DFT results

[r2SCAN] amorphous mixed oxide of indium, gallium and zinc in the atomic proportions 1:1:4, O atom (bonded to 1 Ga and 3 Zn; 3.37 Å from the defect) at an O vacancy (charge +2; the missing O was bonded to 1 Ga and 3 Zn; nearest metals Ga at 1.8 Å, Zn at 2.0 Å, Zn at 2.3 Å, Zn at 2.5 Å and Ga at 2.9 Å) (remark: such values missed their lab check; a learned potential made the glass): ¹⁷O NMR quadrupolar coupling parameter C_Q = -1.86 MHz, asymmetry parameter η of the electric field gradient tensor = 0.33
[LAK on r2SCAN geometries] amorphous In-Ga-Zn oxide (In:Ga:Zn = 1:2:1), O atom (bonded to 3 In and 1 Ga; 3.75 Å from the defect) at an O vacancy (charge +2; the missing O was bonded to 1 In, 2 Ga and 1 Zn; nearest metals In at 2.2 Å, Ga at 2.3 Å, Ga at 2.3 Å, Zn at 2.4 Å and Ga at 3.2 Å) (remark: such values missed their lab check; a learned potential made the glass; includes a lasting rearrangement of the glass; the sign means little, as η is near 1): ¹⁷O NMR quadrupolar coupling parameter C_Q = -2.74 MHz
[LAK on r2SCAN geometries] amorphous indium gallium oxide with an atomic In:Ga ratio of 1:1, O atom (bonded to 4 In at 2.12 to 2.33 Å), pristine structure from quench run 6 (remark: such values missed their lab check; a learned potential made the glass): ¹⁷O NMR quadrupolar coupling parameter C_Q = 0.47 MHz
[LAK on r2SCAN geometries] amorphous indium gallium oxide with an atomic In:Ga ratio of 1:2, O atom (bonded to 3 In at 2.08 to 2.15 Å), pristine structure from quench run 3 (remark: such values missed their lab check; a learned potential made the glass): ¹⁷O NMR quadrupolar coupling parameter C_Q = 4.65 MHz
[LAK on r2SCAN geometries] amorphous gallium zinc oxide with an atomic Ga:Zn ratio of 1:2, O atom (bonded to 1 Ga and 3 Zn at 1.86 to 2.11 Å), pristine structure from quench run 3 (remark: such values missed their lab check; a learned potential made the glass; the sign means little, as η is near 1): ¹⁷O NMR quadrupolar coupling parameter C_Q = -3.19 MHz
[HSE06 on r2SCAN geometries] amorphous gallium zinc oxide with an atomic Ga:Zn ratio of 2:1, O atom (bonded to 3 Ga; 2.95 Å from the defect) at an O vacancy with one H 4.1 Å away (charge -1; as H on metal; the missing O was bonded to 2 Ga and 1 Zn; the metals nearest to the vacant site are Zn at 1.3 Å, Ga at 1.4 Å, Ga at 2.5 Å, Ga at 3.3 Å and Ga at 3.7 Å) (remark: such values missed their lab check; a learned potential made the glass; metals trap two of the electrons; includes a lasting rearrangement of the glass): ¹⁷O NMR quadrupolar coupling parameter C_Q = 4.99 MHz
[r2SCAN] amorphous indium gallium oxide with an atomic In:Ga ratio of 1:5, O atom (bonded to 1 In and 2 Ga; 3.78 Å from the defect) at interstitial H (charge +1; as a hydroxyl; nearest metals Ga at 2.5 Å, In at 2.6 Å, Ga at 2.6 Å, In at 2.6 Å and Ga at 2.7 Å) (remark: such values missed their lab check; a learned potential made the glass): ¹⁷O NMR quadrupolar coupling parameter C_Q = 5.80 MHz, asymmetry parameter η of the electric field gradient tensor = 0.18
[LAK on r2SCAN geometries] amorphous indium zinc oxide with an atomic In:Zn ratio of 5:1, O atom (bonded to 4 In at 2.14 to 2.29 Å), pristine structure from quench run 4 (remark: such values missed their lab check; a learned potential made the glass): ¹⁷O NMR quadrupolar coupling parameter C_Q = 1.70 MHz
[LAK on r2SCAN geometries] amorphous Ga-Zn oxide (Ga:Zn = 1:1), O atom (bonded to 4 Zn; 2.67 Å from the defect) at interstitial H (charge -1; as H on metal; nearest metals Ga at 1.5 Å, Zn at 2.1 Å, Ga at 2.7 Å, Zn at 2.9 Å and Ga at 3.1 Å) (remark: such values missed their lab check; a learned potential made the glass; usually not the lowest form at this charge; includes a lasting rearrangement of the glass): ¹⁷O NMR quadrupolar coupling parameter C_Q = 3.21 MHz
[r2SCAN] Ga2O3 with an amorphous structure, O atom (bonded to 3 Ga; 2.92 Å from the defect) at an O vacancy (charge 0; the missing O was bonded to 3 Ga; nearest metals Ga at 1.5 Å, Ga at 1.6 Å, Ga at 2.1 Å, Ga at 3.2 Å and Ga at 3.4 Å) (remark: such values missed their lab check; a learned potential made the glass; the sign means little, as η is near 1): ¹⁷O NMR quadrupolar coupling parameter C_Q = 3.72 MHz, asymmetry parameter η of the electric field gradient tensor = 0.92
[r2SCAN with semicore states] amorphous indium zinc oxide with an atomic In:Zn ratio of 1:3, O atom (bonded to 2 In and 1 Zn at 1.90 to 2.12 Å), pristine structure from quench run 5 (remark: such values missed their lab check; a learned potential made the glass): ¹⁷O NMR quadrupolar coupling parameter C_Q = -3.03 MHz
[HSE06 on r2SCAN geometries] amorphous In-Ga-Zn oxide (In:Ga:Zn = 1:4:1), O atom (bonded to 3 Ga; 2.81 Å from the defect) at an O vacancy (charge +2; the missing O was bonded to 2 Ga and 1 Zn; nearest metals Ga at 2.3 Å, Zn at 2.4 Å, Ga at 2.6 Å, Ga at 3.5 Å and Ga at 3.6 Å) (remark: such values missed their lab check; a learned potential made the glass): ¹⁷O NMR quadrupolar coupling parameter C_Q = 5.18 MHz
[HSE06 on r2SCAN geometries] amorphous mixed oxide of indium, gallium and zinc in the atomic proportions 10:1:1, O atom (bonded to 3 In; 3.73 Å from the defect) at interstitial H (charge -1; as a hydroxyl; nearest metals In at 2.3 Å, Zn at 2.4 Å, In at 2.5 Å, In at 2.7 Å and In at 2.9 Å) (remark: such values missed their lab check; a learned potential made the glass; it may ionize in a larger cell; metals trap two of the electrons, and in HSE06 such forms are almost never as stable as charge +1; includes a lasting rearrangement of the glass): ¹⁷O NMR quadrupolar coupling parameter C_Q = 5.55 MHz
[r2SCAN with semicore states] amorphous gallium zinc oxide with an atomic Ga:Zn ratio of 5:1, O atom (bonded to 3 Ga at 1.81 to 2.00 Å), pristine structure from quench run 6 (remark: such values missed their lab check; a learned potential made the glass): ¹⁷O NMR quadrupolar coupling parameter C_Q = 5.06 MHz
[r2SCAN] amorphous mixed oxide of indium, gallium and zinc in the atomic proportions 4:1:1, O atom (bonded to 4 In; to 3 In without the defect; 3.79 Å from the defect) at interstitial H (charge -1; as a hydroxyl; nearest metals Zn at 2.5 Å, In at 2.5 Å, In at 2.7 Å, In at 2.8 Å and In at 3.0 Å) (remark: such values missed their lab check; a learned potential made the glass; metals trap two of the electrons, and in HSE06 such forms are almost never as stable as charge +1; includes a lasting rearrangement of the glass): ¹⁷O NMR quadrupolar coupling parameter C_Q = -2.46 MHz, asymmetry parameter η of the electric field gradient tensor = 0.77
[LAK on r2SCAN geometries] amorphous mixed oxide of indium, gallium and zinc in the atomic proportions 5:1:3, O atom (bonded to 1 In, 1 Ga and 2 Zn; 3.71 Å from the defect) at interstitial H (charge -1; as H on metal; nearest metals Zn at 1.7 Å, Zn at 1.9 Å, In at 2.3 Å, Ga at 2.4 Å and Zn at 3.1 Å) (remark: such values missed their lab check; a learned potential made the glass; usually not the lowest form at this charge): ¹⁷O NMR quadrupolar coupling parameter C_Q = 1.98 MHz
[r2SCAN] reduced-density amorphous InGaZnO4 (ρ = 5.24 g cm⁻³), O atom (neighbours Ga at 1.80 Å (which has 4 O), Zn at 1.96 Å (2 O), In at 2.07 Å (6 O); 2.76 Å from the defect) at an O vacancy with one H 2.4 Å away (charge -1; as H on metal; the missing O was bonded to 1 Ga and 2 Zn; the metals nearest to the vacant site are Zn at 1.5 Å, Ga at 1.6 Å, Zn at 1.6 Å, Zn at 3.5 Å and Ga at 3.6 Å) (remark: such values missed their lab check; a learned potential made the glass; metals trap two of the electrons, and in HSE06 such forms are almost never as stable as charge +1): ¹⁷O NMR quadrupolar coupling parameter C_Q = 5.01 MHz, asymmetry parameter η of the electric field gradient tensor = 0.62
[LAK on r2SCAN geometries] amorphous mixed oxide of indium, gallium and zinc in the atomic proportions 2:1:3, O atom (bonded to 1 In and 3 Zn; 3.38 Å from the defect) at an O vacancy holding one H (charge +1; as H on metal; the missing O was bonded to 1 In, 1 Ga and 2 Zn; nearest metals Zn at 1.8 Å, Zn at 1.9 Å, In at 2.2 Å, Ga at 2.3 Å and Zn at 3.4 Å) (remark: such values missed their lab check; a learned potential made the glass): ¹⁷O NMR quadrupolar coupling parameter C_Q = 2.43 MHz
[HSE06 on r2SCAN geometries] amorphous mixed oxide of indium, gallium and zinc in the atomic proportions 1:3:6, O atom (bonded to 2 Ga and 1 Zn; 3.44 Å from the defect) at interstitial H (charge -1; as H on metal; nearest metals Zn at 1.7 Å, Zn at 1.7 Å, Ga at 2.9 Å, Zn at 3.1 Å and Ga at 3.4 Å) (remark: such values missed their lab check; a learned potential made the glass; usually not the lowest form at this charge): ¹⁷O NMR quadrupolar coupling parameter C_Q = 5.64 MHz
[HSE06 on r2SCAN geometries] amorphous mixed oxide of indium, gallium and zinc in the atomic proportions 3:1:1, O atom (bonded to 3 In and 1 Zn; 3.17 Å from the defect) at interstitial H (charge -1; as a hydroxyl; nearest metals Zn at 2.3 Å, In at 2.4 Å, In at 2.5 Å, In at 3.0 Å and In at 3.2 Å) (remark: such values missed their lab check; a learned potential made the glass; it may ionize in a larger cell; metals trap two of the electrons, and in HSE06 such forms are almost never as stable as charge +1; the sign means little, as η is near 1): ¹⁷O NMR quadrupolar coupling parameter C_Q = -2.21 MHz
[LAK on r2SCAN geometries] amorphous In-Ga-Zn oxide (In:Ga:Zn = 1:1:2), O atom (bonded to 2 In and 2 Zn; to 2 In and 1 Zn without the defect; 3.96 Å from the defect) at an O vacancy holding two H (charge +2; as one H on metal and a hydroxyl; the missing O was bonded to 2 In and 2 Zn; nearest metals Zn at 1.9 Å, In at 2.2 Å, In at 2.5 Å, Zn at 2.6 Å and Ga at 3.3 Å) (remark: such values missed their lab check; a learned potential made the glass): ¹⁷O NMR quadrupolar coupling parameter C_Q = 1.86 MHz
[LAK on r2SCAN geometries] amorphous In-Zn oxide (In:Zn = 2:1), O atom (bonded to 4 In; to 3 In without the defect; 2.45 Å from the defect) at an O vacancy holding one H (charge +1; as H on metal; the missing O was bonded to 3 In and 1 Zn; nearest metals In at 1.9 Å, In at 2.3 Å, In at 2.3 Å, Zn at 2.7 Å and In at 3.3 Å) (remark: such values missed their lab check; a learned potential made the glass): ¹⁷O NMR quadrupolar coupling parameter C_Q = 3.19 MHz
[HSE06 on r2SCAN geometries] amorphous indium zinc oxide with an atomic In:Zn ratio of 1:5, O atom (of a hydroxyl; neighbours Zn at 2.06 Å (which has 4 O), Zn at 2.14 Å (5 O), Zn at 2.15 Å (4 O); H at 0.976 Å; 0.98 Å from the defect) at interstitial H (charge -1; as a hydroxyl; nearest metals Zn at 2.4 Å, Zn at 2.5 Å, Zn at 2.7 Å, Zn at 2.8 Å and In at 2.8 Å) (remark: such values missed their lab check; a learned potential made the glass; it may ionize in a larger cell; metals trap two of the electrons, and in HSE06 such forms are almost never as stable as charge +1; includes a lasting rearrangement of the glass): ¹⁷O NMR quadrupolar coupling parameter C_Q = -6.06 MHz, asymmetry parameter η of the electric field gradient tensor = 0.46
[r2SCAN] amorphous mixed oxide of indium, gallium and zinc in the atomic proportions 2:3:1, O atom (bonded to 2 In and 2 Ga; to 1 In and 2 Ga without the defect; 2.42 Å from the defect) at an O vacancy with one H 5.5 Å away (charge +1; as H on metal; the missing O was bonded to 1 In and 2 Ga; the metals nearest to the vacant site are Ga at 1.8 Å, Ga at 2.1 Å, In at 2.3 Å, Ga at 2.8 Å and Ga at 3.3 Å) (remark: such values missed their lab check; a learned potential made the glass): ¹⁷O NMR quadrupolar coupling parameter C_Q = 3.89 MHz, asymmetry parameter η of the electric field gradient tensor = 0.26